Simulation summary

crystal & space group & theory & remark & heat of formation [eV atom⁻¹] \\
\hline
tetragonal Cs$_2$PbSnBr$_6$ & P4/mmm & PET-OMAD-S (machine-learned potential) & - & -1.36 \\
tetragonal SrMnF$_4$ & I4/mcm & r2SCAN+rVV10 & doubtful: it includes the strain energy of another functional's geometry & -3.55 \\
monoclinic Lu$_2$MnNiO$_6$ & P2$_1$/c & PBE+U & - & -2.90 \\
monoclinic InB$_2$N$_2$P & Cm & PET-OMat-S (machine-learned potential) & - & -0.18 \\
TaNbBi2 & Imm2 & DFT-PBE & - & 0.41 \\
hexagonal AgY$_3$S$_3$TeSe & P$\bar{6}$ & DFT-PBE & doubtful: it includes the strain energy of another functional's geometry & -1.23 \\
Hf2Zr3TiN6 & P3m1 & r2SCAN+rVV10 & doubtful: it includes the strain energy of another functional's geometry & -2.05 \\
orthorhombic ordered Ga$_{0.6}$Al$_{0.4}$P$_{0.2}$Sb$_{0.8}$ & Imm2 & PET-OMAD-S (machine-learned potential) & - & -0.16 \\